First-principles data

1. Ag$_5$CdAl$_2$ (Pmm2, #25): r2SCAN meta-GGA electronic DOS in a window of about ±0.2 eV centered on the Fermi energy 0.248 states/eV per atom
2. VReS2Te2 (P-6m2), -0.75% biaxial strain in the (0001) plane: PBE+D3(BJ) electronic DOS in a window of about ±0.2 eV centered on the Fermi energy 0.509 states/eV per atom, ΔE vs. the undeformed cell 1.494 meV per atom, mean biaxial stress (tension positive) -1.591 GPa
3. PbSiCSn (P3m1, #156), at 2 GPa: rev-vdW-DF2 (remark: doubtful) electronic DOS in a window of about ±0.2 eV centered on the Fermi energy 0.313 states/eV per atom
4. Ta$_4$BC (I422, #97): r2SCAN meta-GGA electronic DOS in a window of about ±0.2 eV centered on the Fermi energy 0.443 states/eV per atom
5. MnNiAlSn (F-43m, #216), on the lattice of MnNiGaSn: MS2 electronic DOS in a window of about ±0.2 eV centered on the Fermi energy 0.488 states/eV per atom, avg. Fermi velocity v$_F$ 4.507 10⁵ m/s, near-E$_F$ spin polarization 6.63 %, maximum site-projected spin moment 3.713 Bohr magnetons
6. cubic CaRuO3 (Pm-3m), on the lattice of SrRuO3: DFT (PBEsol) electronic DOS in a window of about ±0.2 eV centered on the Fermi energy 0.515 states/eV per atom, near-E$_F$ spin polarization 6.34 %, maximum site-projected spin moment 1.216 Bohr magnetons
7. NbRu (R-3m, #166): r2SCAN meta-GGA electronic DOS in a window of about ±0.2 eV centered on the Fermi energy 1.226 states/eV per atom, avg. Fermi velocity v$_F$ 4.226 10⁵ m/s
8. CrTi2ZrN4 (P2/m): SCAN electronic DOS in a window of about ±0.2 eV centered on the Fermi energy 0.452 states/eV per atom, near-E$_F$ spin polarization 3.56 %, maximum site-projected spin moment 0.544 Bohr magnetons